Computed values

Within PBEsol, ordered Hf0.4Zr0.6O2 (R-3m) (at 4 gigapascals) is found to have an electron band mass of 0.83 m₀.

LuF3 (P-3m1) (+2.4% biaxial strain in the (0001) plane, other dimensions held) was studied in PBE, where its mean nearest-neighbour distance equals 2.224 angstrom, its minimum distance from F to its nearest neighbors equals 2.126 angstrom and its longest F bond length in the first coordination shell equals 2.415 angstrom.

Within r2SCAN, ScAgSe2 (P212121) is found to have a mass density of 5.765 g cm⁻³, a mean nearest-neighbour distance of 2.698 angstrom, an a of 3.996 angstrom, a b of 6.773 angstrom, a c of 13.23 angstrom and a mean Sc-site bond distance (CN = 6) of 2.736 angstrom. Experimentally, it has a density of 5.33 g/cm³ (orthorhombic, AgErSe2 type, X-ray density).

Within PBE0@PBE, wurtzite zinc selenide is found to have a calculated smallest direct gap of 3.286 eV. As measured, it has a band gap of 2.8 eV (wurtzite, 0 K, direct).

Within LDA, NbMoS4 (P-6m2) is found to have a volume per atom of 18 A^3/atom.

Within r2SCAN, KNaHI (P4mm) is found to have a volume per atom of 32 A^3/atom.

Within PBE, La2YTaO7 (Cmmm) is found to have an E_form of -3.3 eV per atom.

Within AM05, TiCoNiSi6 (P3m1) (uniaxial strain ε = -2% along [1-100]) is found to have a volume per atom of 14 A^3/atom.

Within PBE, Hf4NiP (P4/mcc) is found to have a net magnetic moment μ of 0.0 μB per atom.

ZnSnO2 (P4mm) was studied in optB88-vdW, where its elastic stiffness c11 equals 89.98 GPa, its elastic stiffness c12 equals 85.38 GPa, its elastic stiffness c13 equals 7.56 GPa, its elastic stiffness c33 equals 12.52 GPa and its elastic stiffness c44 equals -7.56 GPa.

Within PBEsol, a freestanding sheet of Sn3S4Se2 (+0.75% in-plane uniaxial strain perpendicular to the shortest lattice vector) is found to have a directionally averaged hole effective mass (harmonic mean) of 0.392 m₀, a strain energy of 0.367 meV/atom and a uniaxial stress (tension positive) of 0.498 N/m.

PbSrF4 (R-3m) (in the unit cell of BaSrF4) was studied in optB88-vdW, where its lowest optical phonon frequency at Γ (imaginary shown as negative) equals 61.35 cm^-1.